Sb2F13 (space group P-1, triclinic) by r²SCAN+rVV10 → states at the Fermi level per eV per atom of its element (Sb 5s) 0.00, states at the Fermi level per eV per atom of its element (Sb 5p) 0.002, states at the Fermi level per eV per atom of its element (F 2p) 0.60
LiAg (space group I4_1/amd, tetragonal) by r²SCAN → states at the Fermi level per eV per atom of its element (Ag 4d) 0.032
VMo2NiP4 (space group P-3m1) by r²SCAN → states at the Fermi level per eV per atom of its element (V 3d) 1.13, states at the Fermi level per eV per atom of its element (Mo 4d) 0.45, states at the Fermi level per eV per atom of its element (Ni 3d) 0.21, states at the Fermi level per eV per atom of its element (P 3p) 0.083
Ti4GaSnC2 (space group P-6m2, hexagonal) by r²SCAN → states at the Fermi level per eV per atom of its element (Ti 3d) 0.52, states at the Fermi level per eV per atom of its element (Ga 4s) 0.017, states at the Fermi level per eV per atom of its element (Ga 4p) 0.15, states at the Fermi level per eV per atom of its element (Sn 5s) 0.015, states at the Fermi level per eV per atom of its element (Sn 5p) 0.13, states at the Fermi level per eV per atom of its element (C 2p) 0.025
Sc4GaSbN (space group Cmcm, orthorhombic) by r²SCAN → states at the Fermi level per eV per atom of its element (Sc 3d) 0.86, states at the Fermi level per eV per atom of its element (Ga 4s) 0.013, states at the Fermi level per eV per atom of its element (Ga 4p) 0.18, states at the Fermi level per eV per atom of its element (Sb 5s) 0.008, states at the Fermi level per eV per atom of its element (Sb 5p) 0.056, states at the Fermi level per eV per atom of its element (N 2p) 0.039
ScCoP (space group P2_1/m, monoclinic) by r²SCAN → states at the Fermi level per eV per atom of its element (Sc 3d) 0.33, states at the Fermi level per eV per atom of its element (Co 3d) 0.64, states at the Fermi level per eV per atom of its element (P 3p) 0.11
Ni2Si3 (space group P6_3/mmc, hexagonal) by r²SCAN → states at the Fermi level per eV per atom of its element (Ni 3d) 0.26, states at the Fermi level per eV per atom of its element (Si 3p) 0.21
Sc10C3Sb4 (space group I4/mmm, tetragonal) by r²SCAN → states at the Fermi level per eV per atom of its element (Sc 3d) 1.06, states at the Fermi level per eV per atom of its element (C 2p) 0.087, states at the Fermi level per eV per atom of its element (Sb 5s) 0.010, states at the Fermi level per eV per atom of its element (Sb 5p) 0.089
RaCo2N2 (space group I4/mcm, tetragonal) by r²SCAN → states at the Fermi level per eV per atom of its element (Ra 6d) 0.17, states at the Fermi level per eV per atom of its element (Co 3d) 0.32, states at the Fermi level per eV per atom of its element (N 2p) 0.088
Y3Sc4Se8 (space group C2/m, monoclinic) by r²SCAN → states at the Fermi level per eV per atom of its element (Y 4d) 0.59, states at the Fermi level per eV per atom of its element (Sc 3d) 1.10, states at the Fermi level per eV per atom of its element (Se 4p) 0.064
MnRu (space group Pm-3m) by r²SCAN → states at the Fermi level per eV per atom of its element (Mn 3d) 0.23, states at the Fermi level per eV per atom of its element (Ru 4d) 0.54
Ba2SnTaO6 (space group I4/m, tetragonal) by r²SCAN → states at the Fermi level per eV per atom of its element (Ba 5d) 0.016, states at the Fermi level per eV per atom of its element (Sn 5s) 0.85, states at the Fermi level per eV per atom of its element (Sn 5p) 0.018, states at the Fermi level per eV per atom of its element (Ta 5d) 0.16, states at the Fermi level per eV per atom of its element (O 2p) 0.12
LaAu3Al3 (space group Pmmn, orthorhombic) by r²SCAN → states at the Fermi level per eV per atom of its element (La 5d) 0.96, states at the Fermi level per eV per atom of its element (La 4f) 0.12, states at the Fermi level per eV per atom of its element (Au 5d) 0.082, states at the Fermi level per eV per atom of its element (Al 3p) 0.37
YbIrSi (space group Pnma, orthorhombic) by r²SCAN → states at the Fermi level per eV per atom of its element (Yb 5d) 0.32, states at the Fermi level per eV per atom of its element (Yb 4f) 3.60, states at the Fermi level per eV per atom of its element (Ir 5d) 0.33, states at the Fermi level per eV per atom of its element (Si 3p) 0.27
La4CoSn (space group C2/m) by r²SCAN → states at the Fermi level per eV per atom of its element (La 5d) 0.73, states at the Fermi level per eV per atom of its element (La 4f) 0.084, states at the Fermi level per eV per atom of its element (Co 3d) 0.34, states at the Fermi level per eV per atom of its element (Sn 5s) 0.013, states at the Fermi level per eV per atom of its element (Sn 5p) 0.18
Tb3Ir3Ga8 (space group Immm, orthorhombic) by r²SCAN → states at the Fermi level per eV per atom of its element (Tb 5d) 0.55, states at the Fermi level per eV per atom of its element (Ir 5d) 0.50, states at the Fermi level per eV per atom of its element (Ga 4s) 0.029, states at the Fermi level per eV per atom of its element (Ga 4p) 0.29